How well do first-principles methods describe bcc Nb?

Young's modulus: calculated: r²SCAN 69 GPa; LAK 68.83 GPa; LDA 66.9 GPa; GFN1-xTB (tight binding) 95.47 GPa; HISS 68.89 GPa; r2SCAN+D4 70.2 GPa; revPBE 77.5 GPa; PBE 78.6 GPa; OFR2 81.8 GPa; WC 78.86 GPa; PBEsol 86.57 GPa; HSE06 64.04 GPa; vdW-DF-cx 77 GPa; PW91 63.66 GPa | expt.: 110 GPa (bcc, 294 K)
Plasma energy: calculated: PW91 9.411 eV; PBE+SOC 8.999 eV; r2SCAN, from the optical spectrum 9.25 eV; vdW-DF2 8.623 eV; PBEsol 9.417 eV; rev-vdW-DF2 9.165 eV; BLYP 8.889 eV; revTPSS 9.276 eV; LDA 9.523 eV; PBE 9.1 eV; r²SCAN 9.27 eV; SCAN 9.233 eV; AM05 9.413 eV; revPBE 8.945 eV | expt.: 7.91 eV (from infrared Drude fit, optical); 7.21 eV (from infrared Drude fit, optical)
Band gap: calculated: PBEsol+SOC 0.00 eV; revPBE 0.00 eV; PBEsol+DMFT 0.00 eV; MS1 0.00 eV; HISS+SOC 0.00 eV; PBEsol 0.00 eV; HSE06 0.00 eV; revPBE+SOC 0.00 eV; WC 0.00 eV; PBE 0.00 eV; MS2 0.00 eV; LDA 0.00 eV; r²SCAN 0.00 eV; GW (G₀W₀@PBEsol) 0.00 eV | expt.: 0 eV (a metal, no gap)
Superconducting temperature: calculated: anisotropic Eliashberg theory in r2SCAN 16.8 K; r2SCAN, by McMillan's formula 14 K; r2SCAN, by Allen and Dynes formula 16 K; isotropic Eliashberg theory in r2SCAN 16.5 K; r²SCAN 17 K | expt.: 9.25 K (RRR = 100); 9.2 K (zero field)
C12: calculated: HSE06 147.6 GPa; revPBE+D3 145 GPa; PET-MAD-S 1.6 (machine-learned potential) 88.74 GPa; SevenNet-l3i5 (machine-learned potential) 150.4 GPa; r2SCAN+D4 139 GPa; LDA 152.5 GPa; revTPSS 143 GPa; AM05 141 GPa; LAK 128 GPa; PBEsol 143 GPa; vdW-DF3-opt2 142 GPa; OFR2 144 GPa; PBE 132.7 GPa; r²SCAN 138 GPa | expt.: 139 GPa (bcc, single crystal); 134.5 GPa (bcc, single crystal, 300 K, adiabatic); 135 GPa (single crystal, 300 K); 134 GPa
C11: calculated: LDA 276 GPa; PET-OMat-S (machine-learned potential) 219.5 GPa; HSE06 258.2 GPa; revPBE 235.7 GPa; rVV10 241 GPa; PBEsol 265.4 GPa; AM05 265 GPa; optB86b-vdW 254 GPa; revPBE+D3 274 GPa; vdW-DF-cx 261 GPa; PBE 244.8 GPa; r²SCAN 253 GPa; vdW-DF3-opt2 254 GPa; PET-MAD-S 1.6 (machine-learned potential) 142.6 GPa | expt.: 253 GPa (bcc); 247 GPa (bcc); 246.5 GPa (bcc, single crystal, 300 K)
Lattice constant a: calculated: rev-vdW-DF2 3.291 Å; PBEsol 3.269 Å; LDA 3.246 Å; SCAN 3.297 Å; revPBE 3.323 Å; optB88-vdW 3.305 Å; PBE 3.307 Å; HSE06 3.296 Å; LAK 3.36 Å; HSE06+D3 3.234 Å; PBE0 3.301 Å; vdW-DF-cx 3.277 Å; r2SCAN0 3.299 Å; r²SCAN 3.302 Å | expt.: 3.3 Å (293 K, X-ray diffraction); 3.301 Å (bcc, 293 K, hydrogen free)
Longitudinal speed of sound: calculated: WC 4.983 km/s; GFN1-xTB (tight binding) 4.265 km/s; BEEF-vdW 4.96 km/s; rVV10 5.11 km/s; r²SCAN 4.93 km/s; revPBE+D3 5.05 km/s; PET-OMAD-S (machine-learned potential) 4.486 km/s; vdW-DF-cx 5 km/s; LDA 4.97 km/s; PBE 4.95 km/s; optB88-vdW 4.79 km/s; PBEsol 5.044 km/s; PET-MAD-S 1.6 (machine-learned potential) 3.72 km/s; r2SCAN+D3 4.97 km/s | expt.: 5.1 km/s (298 K); 5068 m/s, or 5.068 km/s (293 K)
Melting point: calculated: PBEsol 2639 K | expt.: 2469 °C, or 2742 K (bcc); 2470 °C, or 2743 K (rounded to nearest 10 C); 2468 °C, or 2741 K (annealed); 2500 °C, or 2773 K (approximate)
Thermal expansion at 300 K: calculated: LDA 6.929 10⁻⁶/K; PET-OMAD-S (machine-learned potential) 8.308 10⁻⁶/K; r²SCAN 8.1 10⁻⁶/K; PBEsol 7.175 10⁻⁶/K; PBE 7.617 10⁻⁶/K | expt.: 7.2 10⁻⁶/K (mean up to 100 C); 7.1 10⁻⁶/K (bcc, 291 to 373 K, 99.92% pure)